Relaxed structures from a DFT study of interstitial W in Bi3SbTe6 (R-3m)

They can include metastable forms and reference structures, such as a clean host or a free molecule. Learned potentials proposed many of the starting structures, and made any amorphous part.

A periodic cell (Bi36Sb12Te72W), relaxed in r2SCAN+rVV10:
121
Lattice="-4.3691 -12.6126 10.4233 -13.1074 2.5225 10.4233 -13.1074 -2.5225 -10.4233" pbc="T T T"
Te -13.07 -2.506 -10.353
Te -15.353 -3.818 -6.669
Te -11.033 -3.696 -6.476
Te -13.202 -2.484 -3.751
Te -15.344 -6.264 -3.706
Te -8.744 -2.786 -3.748
Te -17.505 -2.599 -3.68
Bi -15.278 -8.82 -2.028
Bi -13.159 -4.997 -2.032
Bi -19.687 -1.28 -1.993
Bi -15.343 -1.256 -1.972
Bi -11.006 -1.283 -2.02
Bi -6.486 -1.281 -2.019
Sb -17.526 -5.029 -1.922
Sb -8.741 -5.051 -1.791
Te -19.669 -11.358 0.03
Te -15.279 -11.335 0.039
Te -21.851 -7.569 0.035
Te -17.468 -7.573 0.033
Te -13.085 -7.555 0.025
Te -19.647 -3.801 0.042
Te -15.262 -3.81 0
Te -13.086 -0.015 -0.017
Te -8.741 -0.028 -0.001
Te -4.399 -0.022 -0.003
Te -8.74 -7.59 0.069
Te -10.947 -3.772 0.071
Te -6.533 -3.774 0.067
Te -17.512 -0.023 0.087
Sb -17.475 -10.082 2.022
Bi -19.656 -13.858 2.073
Bi -15.257 -13.832 2.054
Bi -21.847 -10.102 2.06
Bi -13.104 -10.086 2.061
Bi -24.056 -6.301 2.083
Bi -19.626 -6.299 2.063
Bi -15.291 -6.305 2.058
Bi -10.914 -6.3 2.079
Bi -6.563 -6.303 2.077
Bi -26.209 -2.55 2.092
Bi -17.511 -2.549 2.108
Sb -13.087 -2.527 2.057
Bi -8.736 -2.534 2.071
Sb -4.38 -2.528 2.066
Sb -21.916 -2.556 2.244
Te -17.482 -12.538 3.746
Te -24.106 -8.877 3.748
Te -19.601 -8.874 3.744
Te -21.857 -12.619 3.814
Te -13.106 -12.594 3.848
Te -15.359 -8.866 3.754
Te -10.853 -8.869 3.773
Te -6.601 -8.871 3.765
Te -26.22 -5.052 3.834
Te -17.476 -5.061 3.838
Te -13.114 -4.968 3.771
Te -8.734 -5.042 3.836
Te -4.363 -4.977 3.773
Te -15.237 -1.288 3.755
Te -10.987 -1.282 3.762
Te -6.491 -1.291 3.768
Te -21.831 -5.192 3.95
Te -19.524 -1.185 4.03
W -21.828 -2.514 4.837
Te -24.112 -11.344 6.741
Te -19.622 -11.329 6.733
Te -15.362 -11.336 6.718
Te -10.857 -11.331 6.724
Te -6.6 -11.307 6.737
Te -21.86 -7.678 6.672
Te -26.206 -7.634 6.715
Te -17.501 -7.639 6.719
Te -13.118 -7.572 6.66
Te -8.736 -7.64 6.725
Te -4.363 -7.566 6.668
Te -15.263 -3.752 6.701
Te -19.896 -3.657 6.673
Te -10.984 -3.748 6.729
Te -6.501 -3.749 6.74
Te -23.782 -3.644 6.666
Te -13.092 -0.065 6.74
Te -8.749 -0.01 6.677
Te -17.378 0.056 6.681
Bi -21.867 -10.14 8.449
Sb -17.49 -10.096 8.434
Bi -13.117 -10.094 8.415
Sb -8.735 -10.09 8.444
Bi -4.359 -10.075 8.432
Bi -24.011 -6.384 8.391
Bi -19.717 -6.367 8.4
Bi -15.299 -6.289 8.402
Bi -10.934 -6.314 8.417
Bi -6.546 -6.311 8.429
Bi -17.431 -2.468 8.385
Bi -8.746 -2.527 8.432
Bi -10.914 1.254 8.435
Sb -26.221 -10.142 8.497
Sb -13.07 -2.505 8.488
Bi -15.249 1.284 8.461
Te -24.031 -8.788 10.427
Te -19.662 -8.804 10.405
Te -15.299 -8.833 10.435
Te -10.932 -8.837 10.445
Te -17.504 -5.037 10.427
Te -13.115 -5.047 10.45
Te -15.318 -1.281 10.423
Te -10.98 -1.294 10.438
Te -26.209 -12.585 10.473
Sb -13.106 -7.568 12.436
Bi -24.066 -11.365 12.538
Bi -19.665 -11.355 12.504
Bi -15.289 -11.339 12.462
Bi -10.923 -11.349 12.476
Bi -17.47 -7.569 12.47
Sb -21.843 -7.547 12.478
Bi -15.294 -3.789 12.484
Te -17.465 -10.086 14.223
Te -21.83 -10.022 14.177
Te -13.111 -10.022 14.166
Te -15.23 -6.347 14.172
Te -15.229 -8.802 17.164

A periodic cell (Bi36Sb12Te72W, charge +1, atomic moments summing to 0.9 μB), relaxed in r2SCAN+rVV10:
121
Lattice="-4.3691 -12.6126 10.4233 -13.1074 2.5225 10.4233 -13.1074 -2.5225 -10.4233" pbc="T T T"
Te -13.059 -2.503 -10.329
Te -15.345 -3.817 -6.649
Te -10.992 -3.711 -6.508
Te -15.343 -6.26 -3.69
Te -8.732 -2.774 -3.704
Te -17.503 -2.606 -3.668
Te -13.19 -2.496 -3.74
Bi -15.26 -8.81 -2.051
Bi -13.167 -4.987 -1.995
Bi -19.691 -1.285 -1.991
Bi -15.337 -1.256 -1.964
Bi -10.999 -1.278 -2.005
Bi -6.464 -1.265 -1.972
Sb -17.54 -5.019 -1.903
Sb -8.745 -5.054 -1.737
Te -13.085 -7.559 0.041
Te -15.282 -3.798 0.032
Te -13.088 -0.015 0.001
Te -8.74 -0.025 0.016
Te -4.387 -0.015 0.017
Te -19.661 -11.355 0.05
Te -15.273 -11.337 0.075
Te -21.848 -7.565 0.052
Te -17.468 -7.572 0.069
Te -8.737 -7.589 0.081
Te -19.651 -3.798 0.05
Te -10.945 -3.773 0.081
Te -6.527 -3.773 0.086
Te -21.838 0.015 0.061
Te -17.507 -0.02 0.086
Bi -15.245 -13.775 2.045
Sb -17.47 -10.079 2.046
Bi -19.644 -13.85 2.098
Bi -21.849 -10.102 2.072
Bi -13.091 -10.073 2.089
Bi -24.092 -6.316 2.066
Bi -19.572 -6.326 2.051
Bi -15.273 -6.304 2.083
Bi -10.904 -6.294 2.102
Bi -6.556 -6.302 2.097
Bi -26.218 -2.565 2.095
Bi -17.525 -2.554 2.111
Sb -13.09 -2.518 2.09
Bi -8.732 -2.528 2.09
Sb -4.376 -2.524 2.093
Sb -21.959 -2.602 2.251
Te -21.853 -12.616 3.833
Te -17.469 -12.534 3.772
Te -24.106 -8.874 3.759
Te -19.596 -8.869 3.762
Te -15.349 -8.861 3.779
Te -10.842 -8.861 3.799
Te -6.595 -8.869 3.784
Te -26.225 -5.057 3.846
Te -13.105 -4.965 3.796
Te -4.362 -4.975 3.795
Te -15.241 -1.291 3.763
Te -10.983 -1.28 3.78
Te -6.489 -1.29 3.787
Te -13.092 -12.585 3.865
Te -21.833 -5.147 3.897
Te -17.462 -5.058 3.851
Te -8.728 -5.038 3.853
Te -19.517 -1.183 4.071
W -21.842 -2.521 4.904
Te -19.619 -11.331 6.742
Te -15.361 -11.332 6.736
Te -10.847 -11.33 6.745
Te -21.866 -7.66 6.684
Te -26.201 -7.637 6.735
Te -17.501 -7.644 6.73
Te -13.115 -7.573 6.674
Te -8.731 -7.635 6.739
Te -4.363 -7.566 6.684
Te -15.265 -3.75 6.713
Te -10.985 -3.754 6.735
Te -23.806 -3.662 6.727
Te -19.882 -3.661 6.716
Te -13.094 -0.066 6.744
Te -8.752 -0.013 6.68
Te -17.366 0.063 6.714
Te -24.117 -11.343 6.751
Te -6.591 -11.302 6.752
Te -6.503 -3.75 6.754
Bi -13.111 -10.093 8.431
Bi -4.361 -10.076 8.448
Bi -24.007 -6.401 8.435
Bi -19.712 -6.371 8.418
Bi -15.306 -6.298 8.406
Bi -10.932 -6.317 8.431
Bi -6.55 -6.313 8.442
Bi -17.418 -2.46 8.424
Bi -8.756 -2.533 8.432
Bi -10.921 1.248 8.434
Sb -26.221 -10.163 8.518
Bi -21.864 -10.142 8.453
Sb -17.488 -10.099 8.458
Sb -8.73 -10.085 8.459
Sb -13.079 -2.511 8.486
Bi -15.237 1.291 8.48
Te -19.665 -8.808 10.424
Te -17.504 -5.039 10.444
Te -15.31 -1.279 10.439
Te -10.989 -1.296 10.444
Te -24.027 -8.816 10.46
Te -15.299 -8.832 10.451
Te -10.926 -8.836 10.463
Te -13.12 -5.047 10.464
Bi -24.075 -11.378 12.545
Bi -19.657 -11.351 12.514
Bi -15.29 -11.337 12.478
Bi -10.92 -11.344 12.496
Sb -21.834 -7.554 12.513
Bi -17.468 -7.573 12.483
Sb -13.107 -7.573 12.452
Bi -15.3 -3.796 12.503
Te -17.463 -10.085 14.24
Te -21.832 -10.024 14.188
Te -13.113 -10.022 14.181
Te -15.231 -6.35 14.188
Te -15.23 -8.804 17.178

A periodic cell (Bi36Sb12Te72W, charge +3, atomic moments summing to 2.5 μB), relaxed in r2SCAN+rVV10:
121
Lattice="-4.3691 -12.6126 10.4233 -13.1074 2.5225 10.4233 -13.1074 -2.5225 -10.4233" pbc="T T T"
Te -15.323 -3.822 -6.681
Te -17.469 -2.597 -3.766
Te -13.136 -2.5 -3.798
Te -15.312 -6.262 -3.736
Te -8.73 -2.705 -3.658
Bi -15.268 -8.814 -2.069
Sb -17.476 -5.047 -2.075
Bi -19.675 -1.27 -2.094
Bi -13.118 -4.945 -2.009
Bi -15.322 -1.246 -2.034
Bi -11.018 -1.241 -1.996
Bi -6.444 -1.233 -1.986
Sb -8.725 -5.031 -1.692
Te -19.642 -3.797 -0.057
Te -19.659 -11.353 0.01
Te -15.287 -11.346 0.027
Te -17.474 -7.566 0.034
Te -13.082 -7.554 0.003
Te -21.847 -7.544 0.011
Te -15.29 -3.784 0.004
Te -26.188 -0.009 0.015
Te -17.504 -0.014 0.007
Te -8.741 -0.022 -0.001
Te -4.368 -0.01 -0.01
Te -8.739 -7.595 0.07
Te -10.943 -3.77 0.067
Te -6.539 -3.777 0.062
Sb -21.858 -2.535 1.708
Bi -15.248 -13.76 1.988
Bi -21.851 -10.087 2.032
Sb -17.478 -10.077 2.017
Bi -13.102 -10.051 2.047
Bi -24.14 -6.333 1.995
Bi -19.566 -6.329 2.004
Bi -15.262 -6.32 2.046
Bi -26.233 -2.606 2.027
Bi -17.463 -2.625 2.015
Bi -19.634 -13.842 2.054
Bi -10.909 -6.295 2.104
Bi -6.552 -6.301 2.105
Sb -13.106 -2.52 2.088
Bi -8.73 -2.51 2.105
Sb -4.353 -2.511 2.087
Te -17.46 -12.549 3.738
Te -24.105 -8.856 3.727
Te -19.604 -8.852 3.735
Te -21.85 -4.865 3.67
Te -23.876 -1.33 3.681
Te -19.79 -1.335 3.695
Te -15.273 -1.306 3.744
Te -21.84 -12.604 3.793
Te -13.114 -12.576 3.813
Te -15.35 -8.862 3.751
Te -10.863 -8.866 3.782
Te -6.601 -8.874 3.776
Te -26.25 -5.073 3.802
Te -17.451 -5.067 3.808
Te -13.114 -4.971 3.779
Te -4.364 -4.979 3.777
Te -10.988 -1.278 3.773
Te -6.486 -1.277 3.771
Te -8.736 -5.037 3.851
W -21.842 -2.52 5.21
Te -21.842 -7.602 6.621
Te -13.114 -7.572 6.636
Te -4.361 -7.56 6.642
Te -17.44 0.026 6.634
Te -8.741 -0.003 6.582
Te -24.093 -11.31 6.65
Te -19.606 -11.321 6.675
Te -15.355 -11.33 6.699
Te -10.854 -11.324 6.704
Te -6.602 -11.307 6.69
Te -26.19 -7.606 6.681
Te -17.495 -7.631 6.694
Te -8.735 -7.629 6.698
Te -10.99 -3.768 6.662
Te -6.487 -3.77 6.664
Te -23.891 -3.705 6.738
Te -15.257 -3.744 6.693
Te -13.115 -0.064 6.658
Te -19.815 -3.706 6.756
Sb -26.219 -10.093 8.346
Sb -13.121 -2.533 8.35
Bi -8.746 -2.533 8.326
Bi -10.926 1.26 8.328
Bi -21.852 -10.13 8.384
Sb -17.481 -10.106 8.416
Bi -13.106 -10.09 8.399
Sb -8.73 -10.08 8.417
Bi -4.374 -10.079 8.39
Bi -23.956 -6.37 8.411
Bi -19.706 -6.417 8.444
Bi -15.321 -6.338 8.379
Bi -10.934 -6.323 8.389
Bi -6.551 -6.319 8.394
Bi -17.455 -2.438 8.409
Bi -15.263 1.286 8.392
Te -26.213 -12.58 10.364
Te -17.478 -12.615 10.397
Te -24.029 -8.827 10.427
Te -19.669 -8.834 10.403
Te -15.298 -8.83 10.425
Te -10.923 -8.829 10.427
Te -17.503 -5.036 10.421
Te -13.107 -5.034 10.443
Te -15.29 -1.26 10.429
Te -10.935 -1.267 10.374
Bi -24.106 -11.282 12.444
Sb -13.115 -7.582 12.436
Bi -19.684 -11.367 12.499
Bi -15.295 -11.34 12.466
Bi -10.913 -11.335 12.466
Sb -21.84 -7.561 12.512
Bi -17.474 -7.578 12.467
Bi -15.321 -3.808 12.468
Te -17.487 -10.098 14.215
Te -21.867 -10.049 14.171
Te -13.11 -10.028 14.16
Te -15.244 -6.355 14.165
Te -15.246 -8.78 17.08

A periodic cell (Bi18Sb6Te36W, charge +4, atomic moments summing to 1.8 μB), relaxed in r2SCAN+rVV10 with forces of up to 0.13 eV/Å left:
61
Lattice="-4.3691 -2.5225 -10.4233 8.7383 5.045 -10.4233 0 -15.1351 0" pbc="T T T"
Sb 4.51 -7.676 -18.874
Bi 4.336 -0.002 -18.726
Te 2.152 -6.442 -17.151
Te 2.126 -13.864 -17.077
Te 4.435 -10.062 -17.117
Te 4.338 -2.564 -17.006
W 0.086 -7.616 -15.583
Te 4.354 -12.591 -14.258
Te 0.054 -5.155 -14.253
Te 0.024 -12.732 -14.173
Te 2.175 -8.758 -14.198
Te 6.534 -8.811 -14.213
Te 4.443 -5.124 -14.233
Te 2.152 -1.27 -14.206
Te 6.665 -1.202 -14.202
Bi -2.153 -11.45 -12.498
Bi 6.539 -11.324 -12.495
Bi 2.326 -3.813 -12.477
Bi 6.657 -3.776 -12.544
Sb 0.063 -0.11 -12.467
Bi 4.378 0.049 -12.542
Bi 2.161 -11.443 -12.433
Sb 4.529 -7.489 -12.421
Bi -2.215 -3.828 -12.431
Bi -0.01 -7.604 -12.236
Te 6.596 -6.362 -10.557
Te 2.214 -6.338 -10.467
Te 4.395 -2.533 -10.522
Te 6.597 1.215 -10.452
Te -2.166 -13.892 -10.416
Te -4.351 -10.13 -10.432
Te 0.006 -10.149 -10.357
Te 4.381 -10.084 -10.428
Te -4.335 -2.553 -10.436
Te 0.059 -2.571 -10.441
Te 2.212 1.226 -10.43
Te -2.174 -6.314 -10.322
Bi 4.397 -5.067 -8.65
Sb 4.358 -12.564 -8.387
Bi 2.084 -8.874 -8.448
Bi 6.622 -8.824 -8.394
Sb -0.084 -5.19 -8.428
Bi -2.099 -1.346 -8.384
Bi 2.264 -1.285 -8.374
Bi 6.572 -1.222 -8.403
Bi 0.045 -12.732 -8.324
Bi -2.247 -8.896 -8.331
Te -2.239 -11.468 -6.668
Te 2.274 -11.384 -6.674
Te -0.02 -7.565 -6.654
Te 4.355 -7.489 -6.656
Te -2.094 -3.863 -6.662
Te 2.288 -3.943 -6.673
Te 4.403 0.068 -6.691
Te 0.07 -0.09 -6.594
Te 0.08 -10.112 -3.869
Te 2.307 1.196 -3.784
Te 2.258 -6.255 -3.746
Te -0.002 -2.618 -3.733
Bi 0.097 -12.669 -2.136
Sb -0.092 -5.005 -1.978

A periodic cell (Bi18Sb6Te36W, charge +2, atomic moments summing to 1.7 μB), relaxed in r2SCAN+rVV10 with forces of up to 0.10 eV/Å left:
61
Lattice="-4.3691 -2.5225 -10.4233 8.7383 5.045 -10.4233 0 -15.1351 0" pbc="T T T"
Sb 4.336 -7.513 -18.825
Bi 4.337 -0.017 -18.71
Te 4.382 -10 -17.121
Te 2.245 -6.34 -17.094
Te 2.107 -13.881 -16.983
Te 4.358 -2.631 -16.893
W 4.36 -0.028 -15.78
Te 0.055 -5.025 -14.266
Te 2.203 -1.198 -14.25
Te 4.39 2.464 -14.298
Te -0.049 -12.659 -14.155
Te 2.269 -8.867 -14.193
Te 6.49 -8.822 -14.193
Te 4.351 -5.169 -14.161
Te 6.515 -1.173 -14.229
Bi 2.148 -11.38 -12.46
Bi -2.249 -11.298 -12.483
Bi 0.025 -7.559 -12.507
Sb 4.39 -7.648 -12.464
Bi 2.215 -3.813 -12.48
Bi 6.51 -3.815 -12.493
Bi -2.106 -3.744 -12.495
Bi 6.648 3.773 -12.452
Sb -0.069 -15.066 -12.431
Bi 4.414 0.028 -12.354
Te -2.164 -13.898 -10.455
Te -2.181 -6.312 -10.527
Te -0.002 -10.087 -10.441
Te 4.386 -10.129 -10.427
Te 2.165 -6.279 -10.421
Te 6.555 -6.305 -10.438
Te 0.012 -2.516 -10.43
Te 4.375 -2.518 -10.373
Te 8.711 -2.493 -10.429
Te 6.551 1.262 -10.413
Te 2.192 -13.86 -10.338
Bi -2.202 -16.353 -8.396
Bi 2.218 -8.869 -8.399
Bi -2.165 -8.796 -8.422
Bi 6.596 -8.805 -8.409
Sb 0.069 -5.106 -8.419
Bi 4.378 -5.097 -8.366
Bi 2.138 -1.279 -8.351
Bi 6.482 -1.254 -8.388
Sb 4.279 2.439 -8.433
Bi -0.036 -12.603 -8.348
Te 2.228 -11.382 -6.669
Te -2.265 -11.32 -6.69
Te 0.023 -7.508 -6.697
Te 2.11 -3.857 -6.674
Te -0.043 -15.145 -6.601
Te 4.403 -7.611 -6.635
Te -2.117 -3.796 -6.582
Te 4.345 0.055 -6.638
Te 2.269 -13.795 -3.766
Te -0.039 -10.036 -3.838
Te 2.122 -6.247 -3.767
Te 0.053 -2.561 -3.77
Bi -0.014 -12.585 -2.069
Sb 0.112 -4.933 -1.972
Te 0.008 -15.125 -0.078

A periodic cell (Bi18Sb6Te36W), relaxed in r2SCAN+rVV10 with forces of up to 0.11 eV/Å left:
61
Lattice="-4.3691 -2.5225 -10.4233 8.7383 5.045 -10.4233 0 -15.1351 0" pbc="T T T"
Te 4.367 -12.569 -20.839
Te 4.372 -5.007 -20.753
Sb 4.311 -7.573 -18.81
Bi 4.443 -0.01 -18.809
Te 4.342 -10.036 -17.078
Te 2.192 -6.316 -17.077
Te 2.203 1.256 -17.124
Te 4.385 -2.506 -17.032
Te 0.042 -12.652 -14.312
Te 0.027 -4.973 -14.269
Te 4.418 2.551 -14.271
Te 2.275 -8.753 -14.212
Te 6.558 -8.751 -14.205
Te 4.413 -5.031 -14.205
Te 6.604 -1.203 -14.176
Te 2.117 -1.132 -14.197
Bi -2.124 -11.284 -12.56
Bi 2.237 -11.286 -12.489
Bi 6.596 -11.321 -12.525
Bi 0.071 -7.512 -12.487
Sb 4.408 -7.515 -12.471
Bi -2.142 -3.786 -12.482
Bi 2.207 -3.716 -12.517
Bi 6.593 -3.743 -12.477
Bi 4.36 0.077 -12.475
Sb -0.019 -15.144 -12.429
Te 4.416 -10.063 -10.55
Te 0.047 -10.034 -10.456
Te 2.21 -6.24 -10.548
Te 2.17 -13.784 -10.441
Te -2.134 -6.318 -10.441
Te 6.552 -6.281 -10.425
Te 0.01 -2.511 -10.401
Te 4.384 -2.507 -10.412
Te 6.544 1.308 -10.401
Te -2.177 -13.847 -10.334
Bi 2.191 -8.797 -8.549
Bi -2.182 -16.371 -8.371
Bi -0.067 -12.584 -8.404
Sb 4.44 -12.561 -8.385
Bi -2.22 -8.857 -8.407
Bi 6.537 -8.824 -8.395
Sb 0.068 -4.96 -8.388
Bi 4.343 -5.03 -8.381
Bi 2.191 -1.153 -8.386
Bi 6.552 -1.227 -8.371
Te -2.285 -11.379 -6.689
Te 2.169 -3.718 -6.69
Te 0 -15.092 -6.611
Te 2.192 -11.14 -6.61
Te 0.168 -7.624 -6.614
Te -2.061 -3.834 -6.647
Te 4.359 0.167 -6.643
Te 4.318 -7.571 -6.5
W 2.215 -8.777 -5.013
Te -0.028 -10.074 -3.947
Te 2.152 -6.209 -3.885
Te 2.242 -13.814 -3.753
Te 0.056 -2.604 -3.775
Bi 0.034 -12.557 -2.055
Sb -0.045 -5.016 -2.007

A periodic cell (Bi18Sb6Te36W), relaxed in r2SCAN+rVV10:
61
Lattice="-4.3691 -2.5225 -10.4233 8.7383 5.045 -10.4233 0 -15.1351 0" pbc="T T T"
Sb 4.381 -7.59 -18.866
Bi 4.303 -0.047 -18.808
Te 4.37 -10.01 -17.152
Te 2.164 -13.858 -17.09
Te 2.266 -6.404 -17.038
Te 4.445 -2.507 -17.009
Te 4.417 -12.559 -14.351
Te 2.139 -1.23 -14.289
Te 6.669 -1.222 -14.287
Te 0.071 -12.716 -14.23
Te 2.229 -8.841 -14.152
Te 6.496 -8.778 -14.152
Te 0.02 -5.136 -14.197
Te 4.385 -5 -14.244
Bi 4.447 0.055 -12.701
Bi -2.179 -11.378 -12.496
Bi 2.233 -11.399 -12.503
Bi -2.176 -3.796 -12.488
Bi 2.193 -3.774 -12.542
Bi 6.54 -3.743 -12.506
Sb 0.001 -0.025 -12.544
Bi 6.565 3.789 -12.531
Bi 0.029 -7.612 -12.378
Sb 4.369 -7.579 -12.438
Te -4.231 -10.133 -10.567
Te 4.393 -9.925 -10.586
Te -0.105 -2.588 -10.588
Te -2.133 -13.884 -10.436
Te 0.049 -10.165 -10.44
Te -2.207 -6.312 -10.447
Te 2.2 -6.262 -10.428
Te 6.525 -6.233 -10.442
Te 4.372 -2.351 -10.36
Te 2.321 1.19 -10.37
Te 6.427 1.189 -10.388
Te 8.721 5.028 -10.443
W 4.358 0.043 -8.645
Sb 4.314 -12.374 -8.42
Bi -2.18 -8.853 -8.426
Bi 2.188 -8.819 -8.418
Bi 6.526 -8.805 -8.428
Sb -0.033 -5.079 -8.435
Bi 1.92 -1.376 -8.374
Bi 6.79 -1.413 -8.38
Bi -2.202 -1.277 -8.404
Bi 0.018 -12.663 -8.32
Bi 4.346 -5.015 -8.325
Te -2.242 -11.391 -6.699
Te 0.02 -7.518 -6.724
Te -2.164 -3.836 -6.723
Te 2.189 -11.335 -6.609
Te 4.359 -7.568 -6.64
Te 2.107 -3.87 -6.616
Te -0.08 -15.119 -6.523
Te 4.366 -0.039 -6.182
Te -0.042 -10.086 -3.796
Te 2.155 -6.287 -3.75
Te -0.035 -2.61 -3.837
Te 2.179 -13.796 -3.738
Sb 0.041 -5.056 -2.116
Bi -0.034 -12.561 -1.962

A periodic cell (Bi36Sb12Te72W), relaxed in r2SCAN+rVV10:
121
Lattice="-4.3691 -12.6126 10.4233 -13.1074 2.5225 10.4233 -13.1074 -2.5225 -10.4233" pbc="T T T"
Te -15.351 -3.781 -6.749
Te -10.904 -3.745 -6.655
Te -8.74 -2.577 -3.753
Te -13.13 -2.5 -3.799
Te -15.388 -6.196 -3.738
Te -10.908 -6.203 -3.72
Te -17.488 -2.587 -3.734
Bi -15.257 -8.839 -2.125
Bi -19.69 -1.269 -2.051
Bi -6.539 -1.251 -2.08
Bi -10.938 -1.245 -2.072
Sb -17.473 -5.071 -2.034
Bi -13.138 -4.991 -2.005
Sb -8.743 -5.034 -2.021
Bi -15.3 -1.275 -2.037
Te -17.325 -7.643 -0.151
Te -15.261 -11.319 -0.06
Te -13.098 -7.558 -0.036
Te -15.336 -3.78 0.013
Te -10.911 -3.767 -0.037
Te -6.543 -3.763 -0.039
Te -17.501 -0.05 0.019
Te -21.841 -7.375 0.074
Te -23.88 -3.839 0.078
Te -19.795 -3.849 0.101
W -21.845 -4.988 1.834
Sb -4.347 -2.495 1.95
Bi -19.666 -13.849 1.976
Bi -15.279 -13.834 2.013
Sb -17.456 -10.099 1.981
Bi -13.094 -10.084 2.002
Bi -21.843 -10.043 2.026
Bi -24.298 -6.401 2.039
Bi -19.388 -6.409 2.042
Bi -15.269 -6.281 2.037
Bi -10.893 -6.298 1.975
Bi -6.576 -6.303 1.966
Sb -13.108 -2.5 1.959
Bi -8.725 -2.513 2.008
Sb -21.833 -2.268 2.002
Bi -26.17 -2.524 2.058
Bi -17.507 -2.545 2.101
Te -21.833 -12.598 3.727
Te -17.471 -12.534 3.691
Te -15.342 -8.862 3.707
Te -10.843 -8.849 3.686
Te -6.612 -8.848 3.686
Te -13.08 -4.968 3.687
Te -8.726 -5.03 3.749
Te -4.375 -4.952 3.675
Te -15.209 -1.277 3.702
Te -10.979 -1.278 3.681
Te -6.467 -1.268 3.674
Te -13.102 -12.586 3.774
Te -24.092 -8.927 3.757
Te -19.593 -8.936 3.751
Te -19.679 -1.238 3.801
Te -26.283 -4.963 3.863
Te -17.392 -5.018 3.892
Te -21.847 -5.082 4.278
Te -26.145 -7.556 6.539
Te -8.729 0.045 6.53
Te -21.85 -7.669 6.643
Te -17.549 -7.698 6.618
Te -4.384 -7.555 6.603
Te -13.07 -7.548 6.601
Te -10.994 -3.748 6.596
Te -6.459 -3.747 6.604
Te -17.453 0.012 6.611
Te -24.07 -11.377 6.697
Te -19.624 -11.361 6.685
Te -15.346 -11.297 6.659
Te -10.854 -11.296 6.663
Te -6.604 -11.297 6.671
Te -8.727 -7.611 6.677
Te -19.666 -3.719 6.702
Te -15.188 -3.699 6.68
Te -13.079 -0.053 6.675
Bi -8.732 -2.491 8.172
Bi -24.071 -6.339 8.305
Bi -19.659 -6.34 8.345
Bi -15.283 -6.307 8.324
Sb -26.204 -10.091 8.397
Bi -21.843 -10.141 8.42
Sb -17.492 -10.082 8.357
Bi -13.1 -10.067 8.368
Sb -8.73 -10.062 8.383
Bi -4.369 -10.069 8.391
Bi -10.942 -6.279 8.361
Bi -6.505 -6.282 8.366
Bi -17.443 -2.473 8.413
Sb -13.097 -2.538 8.378
Bi -15.275 1.273 8.356
Bi -10.881 1.286 8.359
Te -26.204 -12.404 10.265
Te -13.241 -5.109 10.259
Te -17.479 -12.613 10.402
Te -13.104 -12.596 10.38
Te -8.726 -12.596 10.382
Te -24.027 -8.809 10.386
Te -19.655 -8.828 10.39
Te -15.308 -8.817 10.371
Te -10.915 -8.788 10.381
Te -6.551 -8.787 10.38
Te -21.838 -5.038 10.383
Te -17.471 -5.042 10.384
Te -15.239 -1.244 10.402
Bi -19.646 -11.339 12.424
Bi -15.306 -11.327 12.399
Bi -10.895 -11.321 12.394
Bi -17.47 -7.564 12.428
Sb -13.109 -7.581 12.405
Sb -21.837 -7.546 12.377
Bi -24.017 -11.318 12.466
Bi -15.3 -3.741 12.455
Te -21.83 -9.992 14.123
Te -13.103 -10.011 14.099
Te -15.225 -6.326 14.129
Te -17.471 -10.079 14.178
Te -15.233 -8.801 17.103
Te -17.438 -10.086 20.807

A periodic cell (Bi18Sb6Te36W, charge -1, atomic moments summing to 0.7 μB), relaxed in r2SCAN+rVV10 with forces of up to 0.12 eV/Å left:
61
Lattice="-4.3691 -2.5225 -10.4233 8.7383 5.045 -10.4233 0 -15.1351 0" pbc="T T T"
Sb 4.395 -7.63 -18.765
Bi 4.38 -0.023 -18.726
Te 2.317 -6.346 -17.092
Te 4.351 -10.058 -16.978
Te 4.389 -2.555 -17.024
Te 2.219 1.251 -16.998
Te 0.066 -12.64 -14.25
Te 0.118 -5.087 -14.333
Te 2.225 -1.249 -14.254
Te 6.487 -8.811 -14.18
Te 4.426 -5.105 -14.153
Te 4.454 2.542 -14.188
Te 2.26 -8.792 -14.123
Te 6.654 -1.273 -14.128
Bi -2.127 -11.391 -12.528
Bi -2.047 -4.049 -12.468
Bi 2.21 -3.766 -12.526
Bi 4.435 0.009 -12.453
Sb 0.22 0.09 -12.462
Bi 6.653 3.806 -12.469
Bi 2.256 -11.352 -12.446
Bi 0.05 -7.559 -12.42
Sb 4.397 -7.56 -12.399
Bi 6.618 -3.795 -12.422
W -2.115 -1.252 -12.169
Te -2.149 -14.02 -10.455
Te -4.297 -10.172 -10.402
Te 0.025 -10.133 -10.419
Te 4.433 -10.091 -10.413
Te 2.178 -6.254 -10.397
Te -4.216 -2.462 -10.448
Te -0.08 -2.481 -10.449
Te 4.375 -2.53 -10.419
Te 6.614 1.262 -10.419
Te -2.188 -6.466 -10.269
Te 6.441 -6.274 -10.259
Te 2.338 1.312 -10.27
Bi 2.221 -8.814 -8.437
Bi 6.611 -1.285 -8.434
Sb 4.371 2.483 -8.422
Bi 0.029 -12.659 -8.31
Bi 6.568 -8.851 -8.302
Bi -2.158 -8.842 -8.341
Bi 4.399 -5.069 -8.332
Sb -0.015 -5.042 -8.342
Bi 2.185 -1.275 -8.317
Bi -2.211 -1.308 -8.191
Te 2.271 -11.343 -6.679
Te 0.059 -7.488 -6.671
Te 4.441 0.014 -6.678
Te -2.217 -11.495 -6.614
Te 4.379 -7.588 -6.594
Te -2.144 -3.866 -6.56
Te 2.064 -3.793 -6.611
Te 0.014 -0.029 -6.512
Te 2.215 1.252 -4.266
Te 0.055 -10.014 -3.915
Te 0.008 -2.637 -3.764
Te 2.189 -6.281 -3.732
Bi -0.136 -12.406 -2.045
Sb 0.048 -5.071 -1.981
